Simulation summary

Within HSE06 on r2SCAN geometries, an O atom (bonded to 2 In and 1 Zn; 3.69 Å from the defect) at an O vacancy holding one H (charge -1; as H on metal; the missing O was bonded to 2 In and 2 Zn; nearest metals In at 1.7 Å, Zn at 1.9 Å, Zn at 2.0 Å, Zn at 2.6 Å and Zn at 3.3 Å) in amorphous In-Ga-Zn oxide (In:Ga:Zn = 1:1:2) (remark: such values missed their lab check; a learned potential made the glass; it may ionize in a larger cell; metals trap two of the electrons, and in HSE06 such forms are almost never as stable as charge +1; includes a lasting rearrangement of the glass; the sign means little, as η is near 1) is found to have an electric quadrupole coupling constant C_Q of the O-17 nucleus of -3.06 MHz. Within r2SCAN, a Zn atom (neighbours O at 1.92, 1.95, 1.98 and 2.04 Å; nearest metal Zn at 2.75 Å; 2.43 Å from the defect) at interstitial H (charge +1; as a hydroxyl; nearest metals Zn at 2.4 Å, Zn at 2.4 Å, Zn at 2.6 Å, Zn at 2.7 Å and Zn at 2.7 Å) in indium zinc oxide (amorphous, 1 In per 5 Zn) (remark: not checked against measurements; a learned potential made the glass; without the cell's charged background, about 0.2 eV higher per unit of positive charge; with the core hole its sign may differ) is found to have an initial-state zinc 1s core-electron binding energy minus its mean value in the film without defects of 0.17 eV and a ΔEB(Zn 1s, initial state) with respect to the same site in the defect-free cell of 0.38 eV. Within PBEsol, hexagonal Zr₅CuBi₃ [P6₃/mcm] (r2SCAN-relaxed structure) is found to have a ρ₀λ product along a (constant mean free path approximation) of 46.0 ×10⁻¹⁶ Ω m², a product of bulk resistivity and electron mean free path for current along c, with constant mean free path of 12.4 ×10⁻¹⁶ Ω m² and a constant-mean-free-path ρλ (harmonic mean over the three principal axes) of 24.2 ×10⁻¹⁶ Ω m². Within r2SCAN, hexagonal cobalt [P6₃/mmc] (uniaxial tension along [2-1-10] superimposed on a constant hydrostatic pressure of 4 GPa, other stress components relaxed, stress and strain relative to the hydrostatic state) is found to have a σ_true (tension, ε = 1%) of 1.76 GPa, a σ_true (tension, ε = 1.75%) of 2.93 GPa, a σ_true (tension, ε = 2.1%) of 3.42 GPa, a σ_true (tension, ε = 2.5%) of 3.83 GPa, a σ_true (tension, ε = 3.1%) of 4.21 GPa and a σ_true (tension, ε = 3.8%) of 4.14 GPa. Within ωB97M-V//ωB97X-D3(BJ), dissociative electron attachment to gas-phase LaHCl₂ yielding Cl⁻ and LaHCl (remark: not checked against measurements) is found to have a thermodynamic energy threshold E_thr at 0 K of 1.83 eV. Within scalar-relativistic LDA, an isolated system of one neutral sulfur atom and one neutral arsenic atom (lowest electronic state found, relative to the separated-atom limit) (remark: not checked against measurements) is found to have an interaction energy at a separation of 1.8 Å of -4.433 eV and an interaction energy at a separation of 2 Å of -5.296 eV. Within DD-r2SCAN, a Ni dopant on a Si site in 4H-silicon carbide (ground-state configuration in each charge state) (remark: not checked against measurements) is found to have an E(0/-) - E_VBM of 1.04 eV, a pressure dependence of the (0/-1) level above EV, d(ET − EV)/dP of 7 meV/GPa and a pressure coefficient of EC − ε(0/-1) of -4 meV/GPa. Within ωB97X-D3(BJ), gaseous (CF3)2CHOH⁻ (doublet, rearranged, anion of: hexafluoroisopropanol) is found to have a lowest Hirshfeld partial charge on any F atom of -0.39 e, a most positive Hirshfeld charge on a single F atom of -0.08 e, a minimum Hirshfeld spin population on any F atom of 0.00 and a highest F Hirshfeld spin population of 0.11. Within ωB97M-V//ωB97X-D3(BJ), the gas-phase dissociative ionization e⁻ + IrH2F2 → IrHF2⁺ + H + 2 e⁻ (remark: not checked against measurements) is found to have a thermodynamic energy threshold E_thr at 0 K of 12.96 eV. Within r2SCAN + T-matrix and Boltzmann transport, a substitutional Ir atom in cubic carbon [Fd-3m] (charge +1, defect conc. 1E20 cm-3, w/o free-carrier scattering) (remark: this method missed its lab check on dopants that give free carriers) is found to have an average phonon-defect scattering rate at 4 THz due to the mass difference only of 31 ns⁻¹, an average phonon-defect scattering rate at 6 THz due to the mass difference only of 1600 ns⁻¹, an average phonon-defect scattering rate at 8 THz due to the mass difference only of 220 ns⁻¹, an average phonon-defect scattering rate at 12 THz due to the mass difference only of 73 ns⁻¹, an average phonon-defect scattering rate at 16 THz due to the mass difference only of 54 ns⁻¹ and an average phonon-defect scattering rate at 24 THz due to the mass difference only of 76 ns⁻¹. Within TASK on r2SCAN geometries, cubic SiC (3C, F-43m) with 6.25% of the carbon atoms replaced by bismuth (3.0×10²¹ cm⁻³) (periodically doped with neutral impurities, r2SCAN cell parameters from before doping, excluding SOC) (remark: not checked against measurements; the mass is rough, as the band is strongly mixed) is found to have a ratio of doped to pristine band group velocity at the Fermi level, with supercell folding corrected for of 1.05. A surface Ru atom (bonded to 6 Al and 4 Ru, and to F of the adsorbate; level with the adsorbate-free surface's top heavy atom; one of 2 alike) beside reacted SF6 (split into F3S (on Ru), 2 × F (on Al and Ru) and F (on Al)) on pristine RuAl (110) facet (areal coverage of 1.00 per square nanometer) was studied in r2SCAN ΔSCF on r2SCAN+rVV10 geometries (remark: its lab check passed, but had no case like this; its calibration, in a metal, may not carry over; other products may be lower), where its Ru 3d5/2 binding energy (referenced to the Fermi level, calibrated to one measured line) equals 278.57 eV. polar orthorhombic (Pca21) Hf0.5Zr0.5O2 with Co on 9.38% of the cation sites and compensating vacancies on 4.69% of the O sites (stress-free, one quasi-random Zr15Hf14Co3O61 cell, uniform polarization reversal through the tetragonal structure) was studied in HSE06 on r2SCAN+rVV10 geometries (remark: not checked against measurements; the reversed state isn't stable), where its barrier for reaching the tetragonal structure equals 7.1 meV per formula unit. Within r2SCAN, an O vacancy with added 2 H near the interface of amorphous SiO2 on amorphous InGaZnO4 (model 2) (2.3 Å into the amorphous InGaZnO4 from interface 1) (remark: one site in one model; the defect moves or rebonds away from this site; an unsure charge correction; a lower structure may be missing; the passivant doesn't stay bonded at the defect; its depth differs with its charge; not checked against measurements) is found to have a passivation reaction energy at the midgap Fermi level of amorphous InGaZnO₄, chemical potential set by H₂ molecules (negative if exothermic) of -3.04 eV. Within PBEsol ΔSCF on r2SCAN+rVV10 geometries, a C atom (in C4H10N; bonded to N and 3 C) of reacted SiH2(NHtBu)2 (split into C4H12NSi (on Hf and O) and C4H10N (on Hf)) on clean monoclinic HfO₂(-111) surface (areal coverage of 0.76 per square nanometer) (remark: its lab check passed, but had no case like this; other products may be lower) is found to have a C 1s core ionization energy (relative to the vacuum level of the surface with no adsorbate, calibrated using one experimental peak) of 290.99 eV. An O atom (bonded to 3 In and 1 Zn; 3.59 Å from the defect) at interstitial H (charge +1; as a hydroxyl; nearest metals In at 2.5 Å, In at 2.6 Å, Zn at 2.8 Å, In at 3.1 Å and Ga at 3.3 Å) in amorphous indium gallium zinc oxide with an atomic ratio of In:Ga:Zn = 10:1:1 was studied in r2SCAN (remark: not checked against measurements; a learned potential made the glass; without the cell's charged background, about 0.2 eV higher per unit of positive charge; with the core hole its sign may differ), where its initial-state oxygen 1s core-electron binding energy minus its mean value in the film without defects equals 0.34 eV and its ΔEB(O 1s, initial state) with respect to the same site in the defect-free cell equals 0.03 eV. the reaction MoF₂(OH)(g) + e⁻ → MoF₂⁺(g) + OH(g) + 2e⁻ was studied in ωB97M-V//ωB97X-D3(BJ) (remark: not checked against measurements), where its thermodynamic energy threshold E_thr at 0 K equals 13.09 eV. an R-type WS₂ homobilayer midway between the AbA BcB and AbA CaC registries (under +4% biaxial strain, stacking listed bottom to top, anions in uppercase) was studied in LDA (remark: not checked against measurements), where its total energy relative to the AbA BcB configuration equals 20.41 meV per unit cell and its distance from the top atomic plane of the lower layer to the bottom atomic plane of the upper layer equals 3.016 Å. A free-standing 1.68 nm thick (10-10) film of hexagonal molybdenum phosphide [P-6m2] (12 atomic layers thick, inequivalent surfaces, P termination on top) was studied in RPBE on rescaled r2SCAN geometries, where its DOS at EF equals 0.549 states/(eV atom). Sb interstitial migration in zinc-blende Si₀.₅Ge₀.₅ (an ordered alloy, path: the lowest for long-range travel within one plane, charge -1) was studied in r2SCAN (remark: a rival form or path lies close; not checked against measurements), where its migration barrier at a hydrostatic volumetric strain of -1.5% equals 0.951 eV, its migration barrier at a hydrostatic volumetric strain of +1.5% equals 0.916 eV, its lowest migration barrier over all orientations under -2% biaxial strain in the (001) plane equals 1.234 eV, its lowest migration barrier over all orientations under +2% biaxial strain in the (001) plane equals 0.970 eV, its migration energy at -1% strain under uniaxial stress along [110], most favorable orientation equals 0.989 eV and its migration energy at +1% strain under uniaxial stress along [110], most favorable orientation equals 0.929 eV. Within harmonic transition-state theory on optB88-vdW//rev-vdW-DF2, Zn(C₂H₅)F* dissociation into ZnF* and C₂H₅* on Ir(111) (remark: the same calculation in rev-vdW-DF2 missed its lab check on barriers) is found to have a log10(k1/s⁻¹), forward step, T = 200 °C of 8.2, a log10(k1/s⁻¹), forward step, T = 300 °C of 8.8, a log10(k1/s⁻¹), forward step, T = 400 °C of 9.3, a lg(k_rev/s⁻¹) at 300 °C, site-normalised, unit coverages of 2.6 and a log10 γ at 300 °C, γ = reaction probability per gas-surface collision of 0.0. Within r2SCAN+rVV10, perovskite SrTiO₃ with 1 Sr replaced by Ba in a supercell of 4 formula units (coherent (111) film in the Pm phase at 0% in-plane strain) (remark: not checked against measurements; for one orientation of the dopants) is found to have a ⟨Ba–X⟩ bond length of 2.796 Å, a shortest bond distance involving barium of 2.739 Å, a Ba-site ECoN of 12.0, a maximum barium offset with respect to its site in the ideal structure of 0.05 Å, a ⟨Sr–X⟩ bond length of 2.763 Å and a shortest bond distance involving strontium of 2.690 Å. The (211) surface of NbAl3 [I4/mmm] (outer planes as cut: Al/Al/Al/Nb at depths of 0.0/0.4/0.8/1.3 Å, axes: 3.8 × 3.8 × 8.6 Å) was studied in rev-vdW-DF2 (remark: not checked against measurements), where its surface energy per unit area (at mid-range chemical potentials) equals 1.88 J/m^2, its surface energy per unit area (Al-poor limit) equals 2.04 J/m^2 and its surface energy per unit area (Al-rich limit) equals 1.72 J/m^2. an M-phase (P21/c) ZrO₂ (111) film with 10 layers of metal ions and vacuum on both sides (bare surfaces) was studied in r2SCAN+rVV10 (remark: not checked against measurements), where its ⟨M–O⟩ bond length of 2-coordinated surface O atoms equals 2.01 Å, its average Bader charge of 2-fold coordinated surface O equals -1.26 e, its ⟨M–O⟩ bond length of 3-coordinated surface O atoms equals 2.16 Å, its average Bader charge of 3-fold coordinated surface O equals -1.34 e, its ⟨M–O⟩ bond length of 4-coordinated surface O atoms equals 2.22 Å and its average Bader charge of 4-fold coordinated surface O equals -1.35 e. Within optB88-vdW//rev-vdW-DF2, atomic H adsorbed on Al-terminated θ-CuAl2(001) precovered with 21.9 Cu per nm² (surface cell area 1.46 nm²) (remark: the same calculation in rev-vdW-DF2 missed its lab check on clean surfaces; the surface itself rearranges; the layer rearranges into a lower form than its reference; an adsorbed state may be short-lived; the layer is metastable) is found to have a formation energy relative to H₂(g) of 0.68 eV and a weakening of adsorption relative to the clean surface (positive if weaker) of 0.82 eV. A Ga atom (bonded to 5 O; 3.90 Å from the defect) at an O vacancy (charge 0; the missing O was bonded to 2 In, 1 Ga and 1 Zn; nearest metals Ga at 1.4 Å, In at 2.0 Å, Zn at 2.5 Å, In at 2.7 Å and Zn at 3.2 Å) in amorphous InGaZnO4 was studied in HSE06 on r2SCAN geometries (remark: such values missed their lab check; a learned potential made the glass; the sign means little, as η is near 1), where its C_Q (e²qQ/h) of ⁷¹Ga equals -8.0 MHz. The reaction OH* + BuNH2 → C4H10N* + H2O (BuNH2 = butylamine) on amorphous Al₂O₃ with 7.2 OH/nm² (1.11 nm² supercell) was studied in rev-vdW-DF2//r2SCAN+rVV10 (remark: r2SCAN+rVV10 missed its lab check on barriers; one patch of a glass that a learned potential made; the slab has a lower form), where its surface reaction barrier starting from the adsorbed state equals 1.64 eV and its transition-state energy referenced to the reactants at infinite separation equals 0.06 eV. One Xe atom in amorphous SiO2 of low density (at one cell's bottleneck, in a ring of 10 Si and 10 O atoms, centred 2.04 Å from the nearest atom of the undisturbed glass, closest contact Xe to O 2.93 Å, at the transition state) was studied in r2SCAN+rVV10 (remark: the glass is a bond-switching model), where its Bader topological charge of Xe equals 0.05 e, its max. glass-atom displacement equals 1.74 Å, its glass-network distortion energy ΔE_dist equals 1.04 eV and its residual strain energy after gas removal equals 0.31 eV. OH at the S site of a free-standing CdI2-type (1T) SnS₂ monolayer was studied in HSE06, where its lowest-energy charge state for a mid-gap Fermi level equals 1 e, its q_max (stable charge states) equals 1 e and its most negative stable charge state equals 0.00 e. A defect pair of an O interstitial defect and a substitutional In atom in diamond cubic silicon (charge 0, spin 1/2, about Cs symmetry, nucleus: Si with 4 Si at 2.35 to 2.37 Å, 3.73 Å from the atom with the most spin, mean of 2 alike) was studied in HSE06 (remark: the isotropic part lacks core polarization), where its weakest principal silicon-29 hyperfine coupling equals -14.4 MHz, its intermediate-magnitude principal value of the ²⁹Si hyperfine tensor equals -14.9 MHz and its largest-magnitude principal value of the ²⁹Si hyperfine tensor equals -27.5 MHz. Within PBEsol, the band of the antisymmetric Si-H stretch of SiH3 bonded to Si (one mode per cell) at the reacting site after the step Si2H6(g) → Si2H5* + H* (at neighbouring atoms of two dimers in one row (bare Ge and bare Ge)) on clean (2 × 1) Ge(001) surface (cell area 2.6 nm²) (remark: not checked against measurements; the product may have lower forms) is found to have an infrared intensity I⊥ (per cell, field perpendicular to the surface plane) of 42 km/mol. Within ωB97M-V//ωB97X-D3(BJ), cleavage of free Ru(CO)₄(PF₃)⁺ into Ru(CO)₄ and PF₃ with the charge remaining on Ru(CO)₄ (remark: not checked against measurements; far from the other functionals) is found to have a D(0 K) of 1.16 eV.